Computed values

monoclinic Fe2Ir3RhPt3 (Cm) by r2SCAN (remark: not the ground state; doubtful: it includes the strain energy of another functional's geometry) -> energy of mixing from Fe2Ir4Pt3 and Fe2Rh4Pt3 in the C2/m structure -3.823 meV/atom
trigonal ordered PtS0.2Se0.8Te (P3m1) by rVV10 -> density of states within about 0.4 eV of the Fermi level 0.407 states/eV per atom
monoclinic Tl2Cu2HfS4 (C2/m) by r2SCAN (remark: doubtful) -> hole mass (harmonic mean over directions) 0.996 m_e
tetragonal LaZrSi(100) surface (P4/nmm), 4.3 Å thick by PET-MAD-S 1.6 (machine-learned potential) -> surface energy 1.3 J/m2
trigonal Ba5Cr5O14 (P-3m1), molybdenum on the chromium site (site 3 of 3), 1 out of 5 by r2SCAN (remark: not the ground state; doubtful) -> substitution energy 0.6 eV
monoclinic Au2Pd3Sn2 (C2/m) by PET-OMAD-S (machine-learned potential) -> shear modulus (Hill average) 19.48 GPa, Young's modulus (Hill average) 55.67 GPa, Poisson's ratio (Hill average) 0.429, longitudinal speed of sound in a polycrystal 3.436 km/s, transverse speed of sound in a polycrystal 1.215 km/s, elastic Debye temperature 159.6 K
orthorhombic ordered Sr0.75Ca0.25FeO3 (Amm2), potassium on the strontium site (site 3 of 3), 1 out of 6 by PBEsol (remark: doubtful) -> net spin moment of the cell 25.63 μB
monoclinic ordered WS1.4Se0.6 (Cm), 2D slab, thickness of 2 layers by HSE06+D3(BJ) -> mean electron effective mass 0.28 m_e